Computed values

Compound & Space group & Method & Remark & Result \\
\hline
Ta$_3$LaO$_9$ & C2/m, no. 12 & r2SCAN meta-GGA & has imaginary modes & lowest phonon frequency ω$_{min}$ (imaginary shown as negative) -86 cm-1; ω$_{max}$ 993 cm-1; highest zone-center longitudinal optical phonon frequency 992 cm-1 \\
Sb$_2$AsSe$_2$ & C2/m, no. 12 & HSE06 with spin–orbit coupling & - & σ/τ (undoped, best-conducting axis, 300 K) 0.012 ×10¹⁸ per Ω m s; σ/τ (undoped, best-conducting axis, 600 K) 0.48 ×10¹⁸ per Ω m s; σ/τ (undoped, best-conducting axis, 900 K) 2.2 ×10¹⁸ per Ω m s; relaxation-time-normalized conductivity at 300 K (undoped, second-highest principal value) 0.0038 ×10¹⁸ per Ω m s; relaxation-time-normalized conductivity at 600 K (undoped, second-highest principal value) 0.15 ×10¹⁸ per Ω m s; relaxation-time-normalized conductivity at 900 K (undoped, second-highest principal value) 0.62 ×10¹⁸ per Ω m s \\